Computed values

| crystal | space group | system | functional | remark | result |
|---|---|---|---|---|---|
| Al2O3/Al0.25Ga0.75N(0001) interface | - | O atom (bonded to 2 Al at 1.70 to 1.72 Å with an angle of 119°; 2.4 Å from the defect's centre; 5.2 Å into the amorphous Al2O3 from the interface at the Ga face (0001) of Al0.25Ga0.75N) at interstitial H (charge -1; 3.4 Å into the amorphous Al2O3 from the interface at the Ga face (0001) of Al0.25Ga0.75N) in a stack | r²SCAN ΔSCF on HSE06 geometries | atoms' shifts narrowly missed their lab check; one small model of the interface; the glass has partly ordered | O 1s XPS peak shift toward higher binding energy from the average position inside the amorphous Al2O3 before the defect is introduced -1.69 eV |
| α-aluminum oxide | R-3c | Hf–vacancy complex (Hf_Al–V_O), charge -3, atom: O with 2 Al at 1.74 to 1.80 Å and 1 Hf at 2.17 Å, 2.2 Å from the defect | PBEsol ΔSCF on r²SCAN geometries | such values missed their lab check | O 1s core-level binding energy shift from the defect-free crystal -2.34 eV |
| Hf0.5Zr0.5O2/SiO2 (IL)/Si(001) | - | O atom (bonded to 1 H at 0.98 Å, 1 Zr at 2.25 Å and 2 Hf at 2.27 Å; bonded to the added H; 4.4 Å into the amorphous Hf0.5Zr0.5O2 from the SiO2/Hf0.5Zr0.5O2 interface nearest the channel's upper face) at interstitial H (charge +1; 4.9 Å into the amorphous Hf0.5Zr0.5O2 from the SiO2/Hf0.5Zr0.5O2 interface nearest the channel's upper face) in a stack | PBEsol ΔSCF on HSE06 geometries | atoms' shifts narrowly missed their lab check; one small model of the interface; a final state kept from drawing electrons into an empty level; includes this model's interface dipole | ΔBE of O 1s (reference: mean line inside the a-SiO2 on top of the channel, defect absent) 0.31 eV; initial-state effect on the O 1s core-level shift relative to the mean O 1s line of pristine amorphous SiO2 on the channel's upper face 1.01 eV; relaxation (final-state) component of the O 1s BE shift with respect to the mean line in the undefected amorphous SiO2 on the channel's upper face -0.70 eV |
| simulation model 2 of a non-crystalline SiO2 layer over non-crystalline InGaZnO4 | - | O atom (bonded to 1 H at 0.96 Å, 1 Ga at 2.05 Å and 1 In at 2.07 Å; bonded to the added H; 0.9 Å into the amorphous InGaZnO4 from the interface) at interstitial H (charge +1; 0.6 Å into the amorphous InGaZnO4 from the interface) in a stack | PBEsol ΔSCF on HSE06 geometries | atoms' shifts narrowly missed their lab check; one small model of the interface; atoms move off their sites | O 1s binding energy shift with respect to the same atom without the defect 1.57 eV; O 1s binding-energy shift excluding final-state screening, vs. the same atom with no defect 1.02 eV; screening part of the defect-induced O 1s core-level shift (same atom, with vs. without the defect) 0.55 eV |
| amorphous In-Ga-Zn oxide (In:Ga:Zn = 2:3:1) | - | O atom (neighbours Ga at 1.89 Å (which has 5 O), Zn at 2.12 Å (5 O), In at 2.24 Å (6 O), In at 2.33 Å (6 O)), defect-free, quenched sample 3 | LAK ΔSCF on r²SCAN geometries | not checked against measurements; a learned potential made the glass | XPS chemical shift ΔEb of the O 1s level relative to its mean in the defect-free film -0.76 eV |
| amorphous Al2O3 capped with amorphous HfO2 | - | O atom (bonded to 3 Al at 1.77 to 1.92 Å; 4.6 Å from the defect's centre; 2.5 Å into the amorphous Al2O3 from the interface) at an O vacancy (charge +2; 0.1 Å into the amorphous Al2O3 from the interface) in a stack | HSE06 ΔSCF | atoms' shifts narrowly missed their lab check; one small model of the interface; includes a wider rearrangement of the stack; atoms move off their sites; a lower structure may be missing | O 1s XPS peak shift toward higher binding energy from the average position inside the amorphous Al2O3 before the defect is introduced 0.72 eV |
| amorphous In-Zn oxide (In:Zn = 1:5) | - | O atom (of a hydroxyl; neighbours Zn at 2.02 Å (which has 4 O), In at 2.21 Å (6 O), In at 2.42 Å (5 O); H at 0.986 Å; 0.99 Å from the defect) at interstitial H (charge -1; as a hydroxyl; nearest metals Zn at 2.5 Å, Zn at 2.5 Å, Zn at 2.6 Å, Zn at 2.7 Å and In at 2.9 Å) | LAK ΔSCF on r²SCAN geometries | a learned potential made the glass; it may ionize in a larger cell; metals trap two of the electrons, and in HSE06 such forms are almost never as stable as charge +1; includes a lasting rearrangement of the glass; without the cell's charged background, about 0.2 eV higher per unit of positive charge | XPS chemical shift ΔEb of the O 1s level relative to its mean in the defect-free film 1.50 eV |
| amorphous-Al2O3/bixbyite-In2O3(001) stack | - | O atom (bonded to 3 Al at 1.82 to 1.93 Å; 2.8 Å from the defect's centre; 4.6 Å into the amorphous Al2O3 from the interface) at an O vacancy (charge 0; 1.9 Å into the amorphous Al2O3 from the interface) in a stack | r²SCAN ΔSCF on HSE06 geometries | atoms' shifts narrowly missed their lab check; one small model of the interface; includes this model's interface dipole | core-level O 1s binding-energy shift (relative to the mean line inside the bixbyite In2O3 without the defect) 1.29 eV |
| amorphous SiO2 capped with amorphous HfO2 | - | O atom (bonded to 1 Si at 1.62 Å and 1 Hf at 1.96 Å with an angle of 141°; 3.8 Å from the defect's centre; 0.7 Å into the amorphous SiO2 from the interface) at interstitial O (charge -2; 1.1 Å into the amorphous HfO2 from the interface) in a stack | PBEsol ΔSCF on HSE06 geometries | atoms' shifts narrowly missed their lab check; one small model of the interface | O 1s binding energy shift with respect to the same atom without the defect -0.53 eV; O 1s binding-energy shift excluding final-state screening, vs. the same atom with no defect -0.57 eV; screening part of the defect-induced O 1s core-level shift (same atom, with vs. without the defect) 0.04 eV |
| monoclinic HfO2(010) between TiN(001) electrodes | - | O atom (bonded to 3 Hf at 2.02 to 2.26 Å; 2.4 Å from the defect's centre; 4.5 Å into the monoclinic HfO2(010) from the electrode's outer plane) at an O vacancy (4.4 Å into the monoclinic HfO2(010) from the electrode's outer plane) in a stack | LAK ΔSCF on r²SCAN geometries | atoms' shifts narrowly missed their lab check; one small model of the interface; the stack has a lower, rebuilt form; the shift's zero is unsure by a few tenths of an eV | binding-energy shift of the O 1s photoelectron line from its mean position in defect-free m-HfO2(010) at 3–5.5 Å from the metal -0.26 eV |
| m-hafnia | - | Al–W complex (Al_Hf–W_Hf), charge +1, atom: O with 1 W at 1.90 Å, 2 Hf at 2.14 to 2.20 Å and 1 O at 2.42 Å, 1.9 Å from the defect | HSE06 ΔSCF on r²SCAN geometries | such values missed their lab check | O 1s binding energy shift with respect to the corresponding site in the pristine bulk 0.39 eV; O 1s core-level binding energy shift relative to the average over O sites in the perfect crystal 0.65 eV |
| SiO2/Si(001) under 1.5% biaxial compressive strain | - | O atom (bonded to 2 Si at 1.55 to 1.70 Å with an angle of 173°; 3.2 Å from the defect's centre; 5.7 Å into the amorphous SiO2 from the interface) at interstitial H (charge -1; 5.1 Å into the amorphous SiO2 from the interface) in a stack | r²SCAN ΔSCF on HSE06 geometries | atoms' shifts narrowly missed their lab check; one small model of the interface | O 1s XPS peak shift toward higher binding energy from the average position inside the amorphous SiO2 before the defect is introduced -2.43 eV |